Computed values

Zr3NbC2N2 in R-3m, neutral Zr-on-Nb antisite, 32-atom cell, from the pure elements by DFT-PBEsol → ΔEf -0.48 eV
MgSc2Hf in P4/mmm, neutral Mg-on-Sc antisite, 48-atom cell, from the pure elements by DFT-PBEsol → ΔEf 0.09 eV
HfTe5, V_Te× defect (site 3 of 5) in a sheet, 30-atom cell, Hf-rich by PET-OMAD-S (machine-learned potential) → ΔEf 0.75 eV
tetragonal SnGa2La5 in I4/mcm, #140, Ga_Sn× defect, 32-atom cell, from the pure elements by SevenNet-0 (machine-learned potential) → ΔEf 0.86 eV
ZrTi4NbN6 in P2/m, neutral Ti vacancy (site 1 of 2), 24-atom cell, from the pure elements by DFT-PBEsol (remark: doubtful) → ΔEf 3.13 eV
orthorhombic AlIn3As4 in Amm2, #38, In_Al× defect, 32-atom cell, from the pure elements by r2SCAN+D3(BJ) → ΔEf 0.33 eV
orthorhombic Hg3Cd4Te7 in Imm2, #44, Cd_i× defect, 28-atom cell, from the pure elements by DFT-r2SCAN (remark: doubtful: it includes the strain energy of another functional's geometry) → ΔEf 0.90 eV
rhombohedral Y8As3Te4S in R-3m, #166, S_Te× defect (site 1 of 2), 32-atom cell, from the pure elements by DFT-r2SCAN → ΔEf -0.77 eV
triclinic Zn5HgCd2S8 in P1, #1, V_Zn× defect (site 1 of 5), 32-atom cell, from the pure elements by PET-MAD-S 1.6 (machine-learned potential) → ΔEf 4.44 eV
rhombohedral TiMnF6 in R-3, #148, V_Ti× defect, 32-atom cell, from the pure elements by r2SCAN+rVV10 (remark: doubtful: it includes the strain energy of another functional's geometry) → ΔEf 12.33 eV
orthorhombic Cu4BaSe3 in Cmcm, #63, V_Ba× defect, 32-atom cell, from the pure elements by optB88-vdW (remark: doubtful: it includes the strain energy of another functional's geometry) → ΔEf 5.50 eV
monoclinic MoNb2TaS8 in Cm, #8, Ta_i× defect, 24-atom cell, from the pure elements by rVV10 (remark: doubtful: the cells may differ in a second way, such as a distortion that only some of them made, so their differences needn't come from the stated change) → ΔEf -2.03 eV